Simulation summary

Q: What does r²SCAN give for Pt2CoGa (space group I4/mmm)?
A: The spin-spiral energy gain over the lowest collinear state is 0.0 meV per magnetic atom, the spin-spiral twist rate q is 0 ° per nm, the angle away from parallel or antiparallel alignment for the spiral's nearest rotating spins is 0.00 ° and the fractional lowering of the spin-twist energy by competing exchange is 75 %.

Q: What does r2SCAN+U give for Mg11O16V5 (space group R-3m, rhombohedral)?
A: The spin-spiral energy gain over the lowest collinear state is 21.1 meV per magnetic atom, the spin-spiral wavelength λ is 9 Å, the angle away from parallel or antiparallel alignment for the spiral's nearest rotating spins is 60 ° and the spin-spiral twist rate q is 402 ° per nm.

Q: What does r²SCAN give for MnPdSi (space group Pnma, orthorhombic)?
A: The spin-spiral energy gain over the lowest collinear state is 0.0 meV per magnetic atom, the spin-spiral twist rate q is 0 ° per nm and the angle away from parallel or antiparallel alignment for the spiral's nearest rotating spins is 0.00 °.

Q: What does r2SCAN+U give for Mg3O5V2 (space group C2/m, monoclinic)?
A: The spin-spiral energy gain over the lowest collinear state is 4.8 meV per magnetic atom, the spin-spiral twist rate q is 512 ° per nm, the spin-spiral wavelength λ is 7 Å and the angle away from parallel or antiparallel alignment for the spiral's nearest rotating spins is 76 °.

Q: What does r²SCAN give for Cr3Cs2H12K (space group Pmna, orthorhombic)?
A: The spin-spiral energy gain over the lowest collinear state is 0.0 meV per magnetic atom, the spin-spiral twist rate q is 0 ° per nm and the angle away from parallel or antiparallel alignment for the spiral's nearest rotating spins is 0.00 °.

Task: estimate the r2SCAN+U result for barium cuprate (BaCuO2) (space group Cmcm, orthorhombic).
Answer: spin-spiral energy gain over the lowest collinear state 0.9 meV per magnetic atom, spin-spiral twist rate q 414 ° per nm, spin-spiral wavelength λ 9 Å and angle away from parallel or antiparallel alignment for the spiral's nearest rotating spins 50 °

Q: What does r²SCAN give for MnFeCo2Al4 (space group Imm2)?
A: The spin-spiral energy gain over the lowest collinear state is 0.0 meV per magnetic atom, the spin-spiral twist rate q is 0 ° per nm, the angle away from parallel or antiparallel alignment for the spiral's nearest rotating spins is 0.00 ° and the fractional lowering of the spin-twist energy by competing exchange is 5 %.

Q: What does r²SCAN give for O12Ru2Sr4W (space group R-3, rhombohedral)?
A: The spin-spiral energy gain over the lowest collinear state is 1.9 meV per magnetic atom, the spin-spiral twist rate q is 209 ° per nm and the spin-spiral wavelength λ is 17 Å.